First-principles data

Within WC, orthorhombic MoAg2 (Immm, #71) (remark: doubtful) is found to have a highest spin magnetic moment among all atomic sites of 0.880 μB.
orthorhombic KNp2Te6 (Immm, #71) (biaxially strained by +2% in the (001) plane) was studied in vdW-DF2 (remark: doubtful: the k-mesh, or the interpolation on it, may be too coarse), where its highest spin magnetic moment among all atomic sites equals 3.387 μB.
Within hybrid DFT (HSE06), tetragonal RbCuCoTe2 (I-4m2, #119) (at the lattice parameters of RbCuMnTe2) is found to have a highest spin magnetic moment among all atomic sites of 2.527 μB.
Within DFT (r2SCAN), rhombohedral Na2MgCuF6 (R3, #146) is found to have a highest spin magnetic moment among all atomic sites of 0.825 μB.
Within DFT (PBEsol), tetragonal Ba2OsP2 (I4/mmm, #139) (at a pressure of 2 GPa) is found to have a highest spin magnetic moment among all atomic sites of 0.260 μB.
monoclinic MoVPt2Te8 (P2, #3) was studied in hybrid DFT (HSE06) (remark: doubtful), where its highest spin magnetic moment among all atomic sites equals 1.942 μB.
Within hybrid DFT (HSE06), monoclinic MnPdSeS3 (Cm, #8) (-0.8% [010] uniaxial strain) is found to have a highest spin magnetic moment among all atomic sites of 3.499 μB.
tetragonal BeMnS2 (I-42d, #122) (at a pressure of 4.5 GPa) was studied in PBEsol+SOC, where its highest spin magnetic moment among all atomic sites equals 3.969 μB and its largest orbital moment magnitude on any atom equals 0.006 μB.